Ga3AlP4 in P-43m / r2SCAN / average partial charge on gallium by Bader partitioning 0.91 e / average partial charge on aluminum by Bader partitioning 2.19 e / average partial charge on phosphorus by Bader partitioning -1.23 e
Au4Pd5V in P4/mmm, no. 123 / r2SCAN / average partial charge on vanadium by Bader partitioning 1.11 e / average partial charge on palladium by Bader partitioning -0.15 e / average partial charge on gold by Bader partitioning -0.09 e
CaAg(CO3)2 in C2/c / r2SCAN / average partial charge on silver by Bader partitioning 1.07 e / average partial charge on calcium by Bader partitioning 1.67 e / average partial charge on carbon by Bader partitioning 2.38 e / average partial charge on oxygen by Bader partitioning -1.25 e
Ga4Y3 in Cmcm, no. 63 / r2SCAN / average partial charge on yttrium by Bader partitioning 1.54 e / average partial charge on gallium by Bader partitioning -1.16 e
ZnNiNb2 in P4/mmm, no. 123 / r2SCAN / average partial charge on niobium by Bader partitioning 0.69 e / average partial charge on nickel by Bader partitioning -0.83 e / average partial charge on zinc by Bader partitioning -0.55 e
C9H14F6N3P in P-1, no. 2 / r2SCAN+rVV10 / average partial charge on carbon by Bader partitioning 0.41 e / average partial charge on hydrogen by Bader partitioning 0.09 e / average partial charge on phosphorus by Bader partitioning 3.99 e / average partial charge on nitrogen by Bader partitioning -1.33 e / average partial charge on fluorine by Bader partitioning -0.83 e
C13H16AuCl3N2 in P-1, no. 2 / r2SCAN+rVV10 / average partial charge on nitrogen by Bader partitioning -1.34 e / average partial charge on hydrogen by Bader partitioning 0.07 e / average partial charge on gold by Bader partitioning 0.22 e / average partial charge on carbon by Bader partitioning 0.18 e / average partial charge on chlorine by Bader partitioning -0.36 e
SnZnCaSr in F-43m, no. 216 / r2SCAN / average partial charge on strontium by Bader partitioning 1.29 e / average partial charge on calcium by Bader partitioning 1.34 e / average partial charge on zinc by Bader partitioning -0.74 e / average partial charge on tin by Bader partitioning -1.89 e
FePTe in P21/c, no. 14 / r2SCAN / average partial charge on iron by Bader partitioning 0.31 e / average partial charge on phosphorus by Bader partitioning -0.33 e / average partial charge on tellurium by Bader partitioning 0.02 e
Chevrel phase Mo6NpSe8 / r2SCAN / average partial charge on neptunium by Bader partitioning 1.84 e / average partial charge on molybdenum by Bader partitioning 0.82 e / average partial charge on selenium by Bader partitioning -0.84 e
RhHfP in P21/m, no. 11 / r2SCAN / average partial charge on hafnium by Bader partitioning 1.74 e / average partial charge on rhodium by Bader partitioning -0.64 e / average partial charge on phosphorus by Bader partitioning -1.10 e
PaSr2K3O6 in C2/m, no. 12 / r2SCAN / average partial charge on potassium by Bader partitioning 0.81 e / average partial charge on strontium by Bader partitioning 1.56 e / average partial charge on protactinium by Bader partitioning 2.83 e / average partial charge on oxygen by Bader partitioning -1.40 e
Ni8ZrYB2 in P6/mmm, no. 191 / r2SCAN / average partial charge on yttrium by Bader partitioning 1.70 e / average partial charge on zirconium by Bader partitioning 1.75 e / average partial charge on nickel by Bader partitioning -0.35 e / average partial charge on boron by Bader partitioning -0.31 e
Ni11Ge2Te4 in P4mm, no. 99 / r2SCAN+rVV10 / average partial charge on nickel by Bader partitioning -0.02 e / average partial charge on germanium by Bader partitioning 0.19 e / average partial charge on tellurium by Bader partitioning -0.05 e
RaPb2S3 in Immm / r2SCAN+rVV10 / average partial charge on radium by Bader partitioning 1.49 e / average partial charge on lead by Bader partitioning 1.04 e / average partial charge on sulfur by Bader partitioning -1.19 e
CsMoO2(PO4) in Fddd / r2SCAN / average partial charge on cesium by Bader partitioning 0.92 e / average partial charge on molybdenum by Bader partitioning 2.85 e / average partial charge on phosphorus by Bader partitioning 3.88 e / average partial charge on oxygen by Bader partitioning -1.28 e
Cr2WV6 in P-1, no. 2 / r2SCAN / average partial charge on vanadium by Bader partitioning 0.31 e / average partial charge on tungsten by Bader partitioning -1.07 e / average partial charge on chromium by Bader partitioning -0.40 e
ZnCuPtBa in R3m, no. 160 / r2SCAN / average partial charge on barium by Bader partitioning 1.25 e / average partial charge on platinum by Bader partitioning -1.25 e / average partial charge on copper by Bader partitioning -0.20 e / average partial charge on zinc by Bader partitioning 0.21 e
UPdNaSe3 in Cmcm, no. 63 / r2SCAN / average partial charge on sodium by Bader partitioning 0.88 e / average partial charge on palladium by Bader partitioning -0.16 e / average partial charge on uranium by Bader partitioning 1.93 e / average partial charge on selenium by Bader partitioning -0.88 e
AuPd2Ge4 in R-3m, no. 166 / r2SCAN / average partial charge on palladium by Bader partitioning -0.48 e / average partial charge on gold by Bader partitioning -0.53 e / average partial charge on germanium by Bader partitioning 0.37 e
Cs2CrCl5·4H2O in C2/c, no. 15 / r2SCAN+U / average partial charge on cesium by Bader partitioning 0.88 e / average partial charge on chromium by Bader partitioning 1.87 e / average partial charge on oxygen by Bader partitioning -1.23 e / average partial charge on hydrogen by Bader partitioning 0.63 e / average partial charge on chlorine by Bader partitioning -0.74 e
AlZnPS in R3m, no. 160 / r2SCAN / average partial charge on zinc by Bader partitioning 0.88 e / average partial charge on aluminum by Bader partitioning 2.23 e / average partial charge on phosphorus by Bader partitioning -1.91 e / average partial charge on sulfur by Bader partitioning -1.19 e
Mg2IrAu in P4/mmm / r2SCAN / average partial charge on magnesium by Bader partitioning 1.62 e / average partial charge on iridium by Bader partitioning -1.87 e / average partial charge on gold by Bader partitioning -1.37 e
C8H6O4 in P-1, no. 2 / r2SCAN+rVV10 / average partial charge on carbon by Bader partitioning 0.45 e / average partial charge on hydrogen by Bader partitioning 0.19 e / average partial charge on oxygen by Bader partitioning -1.18 e